First-principles data

| Compound | Symmetry | Case | Functional | Remark | Result |
|---|---|---|---|---|---|
| Al₄PAs₃ | Pmm2 | +1% (001) biaxial strain | GFN1-xTB (tight binding) | - | energy relative to the unstrained cell 1.101 meV/atom; mean in-plane stress, positive in tension 0.805 GPa |
| SrPbTi2O6 | P4/mmm | +1.5% biaxial strain in the (001) plane, other dimensions held | GGA-PBE | - | energy relative to the unstrained cell 6.431 meV/atom; mean in-plane stress, positive in tension 5.601 GPa |
| SiC | P3m1 | +1.12% shear strain between [0001] and [1-100] | GFN1-xTB (tight binding) | - | energy relative to the unstrained cell 0.513 meV/atom; shear stress 1.293 GPa |
| FeCo2Pt | Pmm2 | +0.8% uniaxial strain along [010] | EAM (force field) | - | energy relative to the unstrained cell 0.604 meV/atom; uniaxial stress, positive in tension 2.101 GPa |
| AlInScYO₆ | R3 | uniaxial strain ∥ [11̄00]: -1.5% | SevenNet-0 (machine-learned potential) | - | energy relative to the unstrained cell 1.534 meV/atom; uniaxial stress, positive in tension -2.697 GPa |
| SnSi3O8 | C2/m | +1.5% shear strain between [100] and [010] | rigid-ion Morse (force field) | - | energy relative to the unstrained cell 0.847 meV/atom; shear stress 1.962 GPa |
| Sn₂CuAuNi₄ | Amm2 | uniaxial strain ∥ [100]: +0.5% | SevenNet-l3i5 (machine-learned potential) | - | energy relative to the unstrained cell 0.113 meV/atom; uniaxial stress, positive in tension 0.494 GPa |
| Ga₂InYO₆ | P3̄m1 | +1.5% (0001) biaxial strain | PET-OMAD-S (machine-learned potential) | - | energy relative to the unstrained cell 3.725 meV/atom; mean in-plane stress, positive in tension 3.232 GPa |
| VWNb₂O₈ | Cmm2 | (001) biaxial strain, ε_∥ = -4.5%, ε_⊥ = 0 | r²SCAN | doubtful | energy relative to the unstrained cell 96.06 meV/atom |
| Ga₃InN₄ | P4̄m2 | (001) biaxial strain, ε_∥ = +2.4%, ε_⊥ = 0 | GGA-PBEsol | - | energy relative to the unstrained cell 15.45 meV/atom; mean in-plane stress, positive in tension 8.128 GPa |
| W2MoSi6 | C222 | +1% biaxial strain in the (001) plane | rev-vdW-DF2 | - | energy relative to the unstrained cell 3.246 meV/atom; mean in-plane stress, positive in tension 3.853 GPa |
| eta-AuSn4 | Ccce | -0.75% biaxial strain in the (001) plane | PET-OMAD-S (machine-learned potential) | - | energy relative to the unstrained cell 0.723 meV/atom; mean in-plane stress, positive in tension -0.638 GPa |
| KH₃F₄ | R3̄c | [11̄00] axis strained by +4.5%, remaining dimensions unchanged | DFT-LDA | doubtful: it relaxed to a cell whose proportions differ from the given one's by over 8% | energy relative to the unstrained cell 4.589 meV/atom; uniaxial stress, positive in tension 3.083 GPa |
| MgSiO₃ | Cm | -0.75% (100) biaxial strain | GGA-PBEsol | - | energy relative to the unstrained cell 0.336 meV/atom; mean in-plane stress, positive in tension -0.960 GPa |
| wurtzite LiF | P63mc | -1% biaxial strain in the (0001) plane | PET-OMAD-S (machine-learned potential) | - | energy relative to the unstrained cell 0.565 meV/atom; mean in-plane stress, positive in tension -0.945 GPa |
| Ga3N2P | P3m1 | -3% biaxial strain in the (0001) plane, other dimensions held | PET-OMAD-S (machine-learned potential) | - | energy relative to the unstrained cell 24.09 meV/atom; mean in-plane stress, positive in tension -9.808 GPa |